{"compound": "Sc2AsSb", "space_group": "R-3m", "method": "OFR2", "density of states within about 0.2 eV of the Fermi level [states/eV per atom]": 0.165, "mean Fermi velocity [10⁵ m/s]": 6.352}
{"compound": "orthorhombic Sb1 Sc1 V1 (001)", "space_group": "Pnma", "system": "t_film = 12.6 Å", "method": "HISS", "density of states within about 0.2 eV of the Fermi level [states/eV per atom]": 0.427}
{"compound": "monoclinic Bi1 Pd8 Pt2 (100)", "space_group": "C2/m", "system": "t_film = 13.8 Å", "method": "DFT-PBEsol", "density of states within about 0.2 eV of the Fermi level [states/eV per atom]": 1.289}
{"compound": "tetragonal Pt1 Sc2 Sn1", "space_group": "P4/mmm", "method": "optPBE-vdW", "density of states within about 0.2 eV of the Fermi level [states/eV per atom]": 0.658, "mean Fermi velocity [10⁵ m/s]": 3.959}